Calculated properties

With hybrid DFT (HSE06), we obtain for the (311) face of ceria (CeO2) [Fm-3m, no. 225] (d_slab = 9.8 Å) an E_vac − E_CBM of 2.51 eV. In experiments on CeO2 (Fm-3m), the electron affinity is 4 eV (from conduction band minimum versus vacuum).

With hybrid DFT (HSE06), we obtain for the (100) face of MnTiO4 [I-4m2, no. 119] (d_slab = 5.6 Å) an E_vac − E_CBM of 5.62 eV.